{"formula": "MgZn2S2Se", "sg": "P3m1", "xc": "PBE", "remark": "without LO-TO splitting", "ω_max(Γ) [cm^-1]": 364}
{"formula": "Bi2 Si1 Zn1", "sg": "R3m, no. 160", "xc": "PET-MAD-S 1.6 (machine-learned potential)", "remark": "without LO-TO splitting", "ω_max(Γ) [cm^-1]": 329}
{"formula": "In3GaSe4", "sg": "Cm", "xc": "MACE-MPA-0+D3(BJ) (machine-learned potential)", "remark": "without LO-TO splitting", "ω_max(Γ) [cm^-1]": 251}
{"formula": "C2 Ga1 V1", "sg": "P6_3mc, no. 186", "xc": "MACE-MPA-0 (machine-learned potential)", "remark": "without LO-TO splitting", "ω_max(Γ) [cm^-1]": 651}
{"formula": "Hf1 N6 Ti5", "sg": "C2/m, no. 12", "xc": "MACE-MPA-0 (machine-learned potential)", "remark": "without LO-TO splitting", "ω_max(Γ) [cm^-1]": 595}
{"formula": "Co2 Ir1", "sg": "P-3m1, no. 164", "xc": "MACE-MPA-0 (machine-learned potential)", "remark": "without LO-TO splitting", "ω_max(Γ) [cm^-1]": 236}
{"formula": "As1 Br1 W1", "sg": "P6_3mc, no. 186", "xc": "PET-MAD-S 1.6+D3(BJ) (machine-learned potential)", "remark": "without LO-TO splitting", "ω_max(Γ) [cm^-1]": 289}
{"formula": "Ba1 O2 Zr1", "sg": "R3m, no. 160", "xc": "MACE-MPA-0 (machine-learned potential)", "remark": "without LO-TO splitting", "ω_max(Γ) [cm^-1]": 499}